First-principles data

O-vacancy defect near the interface of an amorphous SiO2 film on amorphous InGaZnO4 (model #2), 5.7 Å into the amorphous SiO2 from interface 2, at a site bonded to 2 Si, Fermi level at the VBM of amorphous InGaZnO4, against O2 molecules / HSE06 (remark: one site in one model; not converged with the cell's size; not checked against measurements) / formation energy, charge state +1 3.40 eV
Ti(N(CH3)2)2 adsorbed on Al-terminated γ-TiAl(110) / optB88-vdW//rev-vdW-DF2 (remark: the same calculation in rev-vdW-DF2 missed its lab check) / formation energy ΔE_f with respect to solid titanium and gaseous CH4, NH3 and H2 0.92 eV
water molecule taken up intact or as two OH groups by an amorphous oxide of indium, gallium and zinc in the atomic ratio 5:1:3, at a site beside a void where it rests at charge 0 as two hydroxyls, with O bonded to In at 2.11 Å, Zn at 2.12 Å, In at 2.28 Å, and O bonded to Zn at 2.13 Å, In at 2.28 Å, Zn at 2.37 Å, Zn at 2.50 Å, Fermi level at the conduction band minimum, against water vapour / DD-PBE0 (remark: a learned potential made the glass; not checked against measurements, and a related check on crystals missed; without dispersion; one site in one model) / formation energy of the defect in the 0 charge state -1.42 eV
Zn(Me-amd) adsorbed on Ir(111), Me-amd: N,N'-dimethylacetamidinate / RPBE//rev-vdW-DF2 (remark: the same calculation in rev-vdW-DF2 missed its lab check; some starts fell apart, so it may be short-lived) / formation energy ΔE_f with respect to solid zinc and gaseous CH4, NH3 and H2 4.83 eV
Ru(cyclo[C(CHCH3)CHCHCHCH])(EtCp) adsorbed on Ru(0001) / optB88-vdW//rev-vdW-DF2 (remark: the same calculation in rev-vdW-DF2 missed its lab check) / formation energy referenced to solid Ru and gas-phase CH4 and H2 11.36 eV
interstitial F in amorphous In-Ga-Zn oxide (In:Ga:Zn = 1:2:1), at a site where it rests at charge -1 as a fluoride ion, with F bonded to Zn at 1.98 Å, Ga at 1.99 Å, Zn at 2.10 Å, Fermi level at the conduction band minimum, against ½F2 / DD-PBE0 (remark: a learned potential made the glass; not checked against measurements; one site in one model) / formation energy of the defect in the -1 charge state -3.73 eV
single F-for-O substitution in an amorphous oxide with cation composition In:Ga:Zn = 1:1:2, at an O site originally bonded to Zn at 1.97 Å, Zn at 2.07 Å, In at 2.13 Å, In at 2.29 Å, Fermi level at the conduction band minimum, against ½F2 and ½O2 / HSE06 (remark: a learned potential made the glass; not checked against measurements; one site in one model; the ion has left its site, so it's more like an interstitial near a neutral vacancy; includes a lasting rearrangement of the glass) / formation energy of the defect in the -1 charge state 0.71 eV
O at an interstitial site in amorphous In-Zn oxide (In:Zn = 1:2 at. ratio), at a site where it rests at charge 0 as a peroxide ion, with O bonded to Zn at 2.04 Å, Zn at 2.05 Å, Zn at 2.11 Å, and O bonded to Zn at 2.01 Å, Zn at 2.02 Å, Fermi level at the conduction band minimum, against ½O2 / HSE06 (remark: a learned potential made the glass; not checked against measurements, and a related check on crystals missed; one site in one model) / formation energy of the defect in the 0 charge state 0.38 eV / formation energy of the defect in the -2 charge state -0.07 eV
single N-for-O substitution in an amorphous oxide with cation composition In:Ga:Zn = 2:3:1, at an O site originally bonded to Ga at 1.98 Å, In at 2.14 Å, In at 2.20 Å, In at 2.28 Å, Fermi level at the conduction band minimum, against ½N2 and ½O2 / HSE06 (remark: a learned potential made the glass; not checked against measurements, and a related check on crystals missed; a single hole may be bound too weakly; one site in one model) / formation energy of the defect in the 0 charge state 5.03 eV
single F-for-O substitution in an amorphous oxide with cation composition In:Ga:Zn = 2:1:2, at an O site originally bonded to Zn at 1.93 Å, Zn at 1.93 Å, In at 2.16 Å, In at 2.22 Å, Fermi level at the conduction band minimum, against ½F2 and ½O2 / r²SCAN (remark: a learned potential made the glass; not checked against measurements; one site in one model) / formation energy of the defect in the +1 charge state -0.90 eV
self-trapped holes (a peroxide at charge +2) in amorphous In-Zn oxide (In:Zn = 1:1), on atoms within a few Å of an O site at the top of the valence band, originally bonded to Zn at 1.91 Å, Zn at 1.95 Å, In at 2.09 Å, Fermi level at the conduction band minimum, against the perfect film / r²SCAN (remark: a learned potential made the glass; not checked against measurements, and a related check on crystals missed; one site in one model; the holes would rather be in the valence band) / formation energy of the defect in the +2 charge state 2.67 eV
Ni(cyclo[CCHCHCHCH])(CH2CHCH2) adsorbed on Al/Ni-terminated NiAl(110) / optB88-vdW//rev-vdW-DF2 (remark: the same calculation in rev-vdW-DF2 missed its lab check) / formation energy referenced to solid Ni and gas-phase CH4 and H2 8.71 eV
a-HfO2/a-In2O3 interface with a nearby oxygen vacancy, 5.5 Å into the amorphous HfO2 from interface 2, at a site bonded to 4 Hf, Fermi level at the VBM of amorphous In2O3, against O2 molecules / HSE06 (remark: one site in one model; a lower structure may be missing; not checked against measurements) / formation energy, charge state +2 -2.16 eV
MoF on Mo(110) / rev-vdW-DF2 (remark: this method missed its lab check) / formation energy referenced to solid Mo and gas-phase HF and H2 -0.33 eV
SiF adsorbate on PtSi(011) with Si termination, indexed with axes b < a < c / rev-vdW-DF2 (remark: this method missed its lab check) / formation energy relative to HF(g), SiH4(g) and H2(g) -1.48 eV
atomic Ru adsorbed on Al-terminated RuAl(100) precovered with 7.4 Al per nm², 1.07 nm² cell / rev-vdW-DF2 (remark: this method missed its lab check on clean surfaces) / formation energy relative to Ru(s) 0.21 eV / ΔΔE_ads vs. clean surface (positive = weaker binding) -1.32 eV
BF2 on Rh(111) / optB88-vdW//rev-vdW-DF2 (remark: the same calculation in rev-vdW-DF2 missed its lab check) / formation energy relative to HF(g), BH3(g) and H2(g) -3.60 eV
F_i defect in amorphous In-Ga-Zn oxide, cation ratio In:Ga:Zn = 4:1:1, at a site where it rests at charge -1 as a fluoride ion, with F bonded to In at 2.19 Å, In at 2.25 Å, Fermi level at the conduction band minimum, against ½F2 / DD-PBE0 (remark: a learned potential made the glass; not checked against measurements; one site in one model; includes a lasting rearrangement of the glass) / formation energy of the defect in the -1 charge state -3.13 eV
SiF2CH3* on Si-terminated tetragonal MoSi2(112) with F* preadsorbed at 14.5 nm⁻², 1.24 nm² cell / optB88-vdW//rev-vdW-DF2 (remark: the same calculation in rev-vdW-DF2 missed its lab check on clean surfaces; the surface itself rearranges; the layer rearranges into a higher form than its reference, and a lower one may exist; an adsorbed state may be short-lived; the layer has a lower arrangement that the search missed; may include a further rebuilding of the surface) / ΔE_form (ref. CH4(g), SiH4(g), HF(g), H2(g)) -2.25 eV / ΔΔE_ads vs. clean surface (positive = weaker binding) 1.10 eV
interstitial H near the interface of amorphous Al2O3 on β-Ga2O3(-201), 1.1 Å into the amorphous Al2O3 from interface 2, bonded to 1 O at charge +1, bonded to 1 Ga at charge -1, Fermi level at the VBM of β-Ga2O3, against H2 molecules / r²SCAN (remark: one site in one model; the H stays a proton, with its electrons on the stack's own atoms; not checked against measurements) / formation energy, charge state 0 1.93 eV
a-ZrO2/a-Al2O3 interface with a nearby oxygen vacancy, 5.6 Å into the amorphous ZrO2 from interface 2, at a site bonded to 3 Zr, Fermi level at the VBM of amorphous ZrO2, against O2 molecules / HSE06 (remark: one site in one model; not checked against measurements) / formation energy, charge state 0 6.05 eV
extra hydrogen atom in an interstitial position near the boundary between HfO2 (amorphous) and WSe2 (monolayer), 0.3 Å into the monolayer WSe2 from interface 1, bonded to 1 O at charge +1, bonded to 1 Hf at charge -1, Fermi level at the VBM of monolayer WSe2, against H2 molecules / HISS (remark: one site in one model; not checked against measurements) / formation energy, charge state 0 2.01 eV
CoH(PF3) on Co(0001) / optB88-vdW//rev-vdW-DF2 (remark: the same calculation in rev-vdW-DF2 missed its lab check; a ligand is bound by another atom than usual; some starts fell apart, so it may be short-lived) / formation energy ΔE_f with respect to solid cobalt and gaseous HF, PH3 and H2 -2.30 eV
Ti(CH3NCH2)(N(CH3)2)3 adsorbed on Si-terminated C49-TiSi2(021) (axes a < c < b) / r²SCAN+rVV10//rev-vdW-DF2 (remark: the same calculation in rev-vdW-DF2 missed its lab check) / formation energy ΔE_f with respect to solid titanium and gaseous CH4, NH3 and H2 4.33 eV